At the r2SCAN meta-GGA level, Ti₃Te₄ (C2/m, No. 12) shows a volume of 25.1 Å³ per atom.
At the HSE06 hybrid DFT level, TaNb2O7F (Cmmm) shows a volume of 12.0 Å³ per atom.